Formula, Symmetry, Functional, Result
Na3Cm2(BO3)3, Amm2, DFT-r2SCAN, mean Bader basin volume (Na) 8.7 Å³; mean Bader basin volume (Cm) 16.2 Å³; mean Bader basin volume (B) 1.6 Å³; mean Bader basin volume (O) 15.3 Å³
BaCaFeF7, P2/c, r2SCAN+U, mean Bader basin volume (Ba) 23.7 Å³; mean Bader basin volume (Ca) 11.3 Å³; mean Bader basin volume (Fe) 7.1 Å³; mean Bader basin volume (F) 14.2 Å³
SrCa2PuSe4, P2/m, r2SCAN+rVV10, mean Bader basin volume (Sr) 18.6 Å³; mean Bader basin volume (Ca) 14.0 Å³; mean Bader basin volume (Pu) 23.6 Å³; mean Bader basin volume (Se) 36.5 Å³
Mg6Rh5, Immm, DFT-r2SCAN, mean Bader basin volume (Mg) 5.8 Å³; mean Bader basin volume (Rh) 28.2 Å³
RbB3N2H12, P21/c, DFT-r2SCAN, mean Bader basin volume (Rb) 28.2 Å³; mean Bader basin volume (B) 2.9 Å³; mean Bader basin volume (N) 12.8 Å³; mean Bader basin volume (H) 8.9 Å³
TaNb2Ru, P4/mmm, DFT-r2SCAN, mean Bader basin volume (Ta) 17.7 Å³; mean Bader basin volume (Nb) 15.2 Å³; mean Bader basin volume (Ru) 19.4 Å³
Ca2Ir4Ga3Ge, P-4m2, DFT-r2SCAN, mean Bader basin volume (Ca) 13.3 Å³; mean Bader basin volume (Ir) 24.7 Å³; mean Bader basin volume (Ga) 13.7 Å³; mean Bader basin volume (Ge) 15.9 Å³
Sr4Pt3Ga, Pmm2, DFT-r2SCAN, mean Bader basin volume (Sr) 20.8 Å³; mean Bader basin volume (Pt) 36.1 Å³; mean Bader basin volume (Ga) 30.5 Å³
ZnFe2F6, P21/c, r2SCAN+U, mean Bader basin volume (Zn) 8.6 Å³; mean Bader basin volume (Fe) 9.9 Å³; mean Bader basin volume (F) 14.3 Å³
Cu14AuGa, Amm2, DFT-r2SCAN, mean Bader basin volume (Cu) 11.7 Å³; mean Bader basin volume (Au) 17.6 Å³; mean Bader basin volume (Ga) 12.2 Å³
metaboric acid, P21/c, r2SCAN+rVV10, mean Bader basin volume (H) 1.4 Å³; mean Bader basin volume (B) 1.4 Å³; mean Bader basin volume (O) 15.3 Å³
K2RuOs3O12, C2, DFT-r2SCAN, mean Bader basin volume (K) 23.3 Å³; mean Bader basin volume (Ru) 10.1 Å³; mean Bader basin volume (Os) 10.0 Å³; mean Bader basin volume (O) 14.0 Å³